First-principles data

- PtO2 (space group R-3m): r2SCAN+rVV10 average QTAIM charge of Pt 1.59 e, average QTAIM charge of O -0.80 e
- Sr3Pd2Ge3 (space group No. 63): DFT (r2SCAN) average QTAIM charge of Sr 1.34 e, average QTAIM charge of Pd -0.93 e, average QTAIM charge of Ge -0.72 e
- Hf2Ti2Nb3 (space group No. 166): DFT (r2SCAN) average QTAIM charge of Hf 0.46 e, average QTAIM charge of Ti 0.61 e, average QTAIM charge of Nb -0.71 e
- Y2PdIn3 (space group No. 25): DFT (r2SCAN) average QTAIM charge of Y 1.61 e, average QTAIM charge of Pd -1.21 e, average QTAIM charge of In -0.67 e
- Rb2TcH9 (space group No. 189): DFT (r2SCAN) average QTAIM charge of Rb 0.84 e, average QTAIM charge of Tc 0.99 e, average QTAIM charge of H -0.30 e
- Sr5Ge2N6 (space group No. 15): DFT (r2SCAN) average QTAIM charge of Sr 1.47 e, average QTAIM charge of Ge 1.81 e, average QTAIM charge of N -1.83 e
- K2Cr2HAsO10 (space group No. 154): DFT (r2SCAN) average QTAIM charge of K 0.90 e, average QTAIM charge of Cr 2.17 e, average QTAIM charge of H 0.67 e, average QTAIM charge of As 2.85 e, average QTAIM charge of O -0.97 e
- SrRhAgGe (space group P4/nmm): DFT (r2SCAN) average QTAIM charge of Sr 1.39 e, average QTAIM charge of Rh -0.60 e, average QTAIM charge of Ag -0.47 e, average QTAIM charge of Ge -0.32 e